[DD-PBE0 on HSE06 geometries] baddeleyite-type hafnium dioxide, Sn dopant on a Hf site (Sn_{Hf}), charge +1, spin 1/2, about C1 symmetry, nucleus: Sn with 7 O at 2.03 to 2.33 Å, part of the defect, 2.16 Å from the atom with the most spin: N↑ − N↓ in the atom's Voronoi cell = -0.006 electrons
[DD-PBE0 on HSE06 geometries] alpha-quartz silicon dioxide (P3221, #154), P–vacancy defect pair (P_{Si}–V_{Si}), charge 0, spin 1/2, about C1 symmetry, nucleus: Si with 4 O at 1.60 to 1.69 Å, 2.44 Å from the atom with the most spin: N↑ − N↓ in the atom's Voronoi cell = 0.004 electrons
[HSE] β-silicon nitride, Mn dopant on a Si site (Mn_{Si}), charge -2, spin 5/2, about Cs symmetry, nucleus: Si with 4 N at 1.64 to 1.75 Å, 2.94 Å from the atom with the most spin, mean of 3 alike: N↑ − N↓ in the atom's Voronoi cell = 0.016 electrons, Ns↑ − Ns↓ in the atom's PAW sphere = 0.002 electrons, integrated p spin density inside the atomic PAW sphere = 0.004 electrons, Nd↑ − Nd↓ in the atom's PAW sphere = 0.004 electrons
[r²SCAN on HSE06 geometries] diamond cubic Si (Fd-3m), Mo on Si's site, charge -1, spin 1/2, about D2d symmetry, nucleus: Mo with 4 Si at 2.41 Å, part of the defect and with the most spin: N↑ − N↓ in the atom's Voronoi cell = 1.043 electrons
[PBEsol on HSE06 geometries] 4H-silicon carbide, N–vacancy defect pair (N_{C}–V_{C}), 4H polytype, charge 0, spin 1/2, on the hexagonal site of C and the quasi-cubic site of C, about Cs symmetry, nucleus: Si with 4 C at 1.87 to 1.90 Å, 3.06 Å from the atom with the most spin, mean of 2 alike: N↑ − N↓ in the atom's Voronoi cell = 0.013 electrons
[PBEsol on HSE06 geometries] zinc-blende SiGe (F-43m), vacancy of Ge next to interstitial F, an ordered alloy, charge -1, spin 1, about Cs symmetry, nucleus: Si with 4 Ge at 2.39 to 2.40 Å, 2.39 Å from the atom with the most spin, mean of 2 alike: N↑ − N↓ in the atom's Voronoi cell = 0.037 electrons
[r²SCAN on HSE06 geometries] HfSiO4 (I41/amd), vacancy of Hf next to interstitial H, charge 0, spin 1/2, about C1 symmetry, nucleus: Hf with 8 O at 2.11 to 2.27 Å, 4.17 Å from the atom with the most spin (remark: this charge is never the stable one): N↑ − N↓ in the atom's Voronoi cell = 0.000 electrons
[PBEsol on HSE06 geometries] monoclinic ZrO2 (P21/c), Cu on Zr's site, charge -2, spin 1/2, about C1 symmetry, nucleus: Zr with 7 O at 1.99 to 2.29 Å, 3.75 Å from the atom with the most spin: N↑ − N↓ in the atom's Voronoi cell = 0.009 electrons
[r²SCAN on HSE06 geometries] Si2N2O (disilicon dinitride oxide) (Cmc21, #36), Zn dopant on a Si site (Zn_{Si}), charge -1, spin 1/2, about C1 symmetry, nucleus: Si with 1 O at 1.62 Å and 3 N at 1.71 to 1.73 Å, 1.73 Å from the atom with the most spin, the higher in isotropic coupling's size of 2 such: N↑ − N↓ in the atom's Voronoi cell = -0.005 electrons
[HSE] rutile titania (P42/mnm, #136), H–H defect pair (H_{i}–H_{i}), charge 0, spin 1, about C1 symmetry, nucleus: Ti with 6 O at 1.98 to 2.04 Å, with the most spin: N↑ − N↓ in the atom's Voronoi cell = 0.732 electrons, Ns↑ − Ns↓ in the atom's PAW sphere = 0.007 electrons, integrated p spin density inside the atomic PAW sphere = 0.006 electrons, Nd↑ − Nd↓ in the atom's PAW sphere = 0.713 electrons